First-principles data

wurtzite GaN [P63mc], interstitial Na, charge +1 by PBEsol (partly with r2SCAN force constants) + T-matrix (remark: not checked against measurements; the defect's scattering is probably a little low; a charged defect's resonance can depend on the cell's size) → frequency of the lowest phonon-scattering resonance, sharp or broad, determined from scattering phase shifts 7.6 THz
amorphous Ga-Zn oxide (Ga:Zn = 1:5), Zn atom (neighbours O at 1.92, 2.05 and 2.12 Å; H at 1.63 Å; nearest metal Zn at 2.95 Å; 1.63 Å from the defect) at an O vacancy holding one H (charge +1; as H on metal; the missing O was bonded to 4 Zn; nearest metals Zn at 1.8 Å, Zn at 1.9 Å, Zn at 2.6 Å, Zn at 2.7 Å and Zn at 3.1 Å) by HSE06 on r2SCAN geometries (remark: such values missed their lab check; a learned potential made the glass) → ⁶⁷Zn quadrupolar coupling constant C_Q 23.1 MHz, EFG asymmetry parameter η 0.78